Calculated properties

crystal & case & method & remark & result \\
\hline
SiO₂(101) (α-cristobalite, single SiOH: 4.9 nm⁻²) & C atom (in C6H15O3Si; bonded to 2 H, O and C; one of 3 alike) of the adsorbed product of the step O-H* + Si(OEt)4 → O-Si(OEt)3* + EtOH, coverage 0.61 per nm² & r2SCAN on r2SCAN+rVV10 geometries & the product may have lower forms & atoms-in-molecules (AIM) charge on C in the ground state 0.51 e; final-state Bader charge of C, including the core-hole charge -0.53 e; increase in the adsorbate's Bader electron population with the core hole (an overestimate of the charge transfer) 0.06; highest minus lowest initial-state C 1s core-level shift (CLS) among like atoms 0.12 eV \\
adsorbate-free Ru(0001) & C atom (in C11H13Hf; bonded to H, 2 C and Hf; one of 8 alike) of reacted HfCp2Me2 (split into C11H13Hf (on Ru) and CH3 (on Ru)), coverage 0.99 per nm² & r2SCAN on r2SCAN+rVV10 geometries & other products may be lower; a charge-transfer final state, so the main line may lie higher & final-state Bader charge of C, including the core-hole charge -1.28 e; increase in the adsorbate's Bader electron population with the core hole (an overestimate of the charge transfer) 0.83 \\
adsorbate-free Mo(110) & C atom (in C3H9Si; bonded to 3 H and Si) of the adsorbed product of the step SiMe3(NMe2) → SiMe3* + NMe2*, coverage 0.89 per nm² & r2SCAN on r2SCAN+rVV10 geometries & the product may have lower forms & atoms-in-molecules (AIM) charge on C in the ground state -0.72 e; final-state Bader charge of C, including the core-hole charge -1.39 e; increase in the adsorbate's Bader electron population with the core hole (an overestimate of the charge transfer) 0.61 \\